Computed values

Formula  System  Theory  Remark  Result
SiO2(101) (α-cristobalite, 4.9 single silanols/nm²)  band of the Si-O stretch of O bonded to Hf and Si (mixed with the Hf-O stretch of O bonded to Hf and Si; one mode per cell) at the reacting site before the step O-HfCl3* + NH3 → O-HfCl2(NH2)* + HCl (earlier: HfCl4 binds at O-H and loses Cl as HCl), computational cell 1.6 nm² in area  r²SCAN+rVV10  -  average length of the stretching bonds 1.620 Å; bond-projected interatomic force constant in Cartesian coordinates 23.5 eV/Å²; fraction of the band's vibrational character from the assigned motion 54 %
H–Si(100)(2×1) with one Si–H bond per dimer atom  band of the antisymmetric C-H stretch of CH3 bonded to N (the higher in wavenumber of 2 such; one mode per cell) at the reacting site after the step Si-H* + Hf(NEtMe)4 → Si-Hf(NEtMe)3* + HNEtMe, computational cell 1.2 nm² in area  rev-vdW-DF2  the product may have lower forms  average length of the stretching bonds 1.102 Å